monoclinic Ti<sub>2</sub>Ta<sub>2</sub>Nb<sub>2</sub>C<sub>3</sub> (space group C2/m)
functional: r2SCAN
formation energy: -0.7 eV per atom